Calculated properties

[DFT-LDA] cadmium mercury zinc sulfide (CdHg4ZnS6) (Cm, no. 8), (010) facet, 6.1 Å slab (remark: doubtful: it includes the strain energy of another functional's geometry): surface energy σ = 0.4 J/m^2
[DFT (PBEsol)] Ta5Cr intermetallic (Cmmm, no. 65), (100) facet, 9.2 Å slab: surface energy σ = 2.6 J/m^2
[DFT-LDA] cubic CeO2, (111) facet, 15.6 Å slab (remark: doubtful: it includes the strain energy of another functional's geometry): surface energy σ = 1.0 J/m^2 [expt.: CeO2 (Fm-3m): mean surface energy 0.86 J/m² (surface enthalpy, hydrated surface, averaged over facets, calorimetry on nanoparticles)]
[DFT (r2SCAN)] Cd3SeTe2 (Cc, no. 9), (010) facet, 13.5 Å slab: surface energy σ = 0.3 J/m^2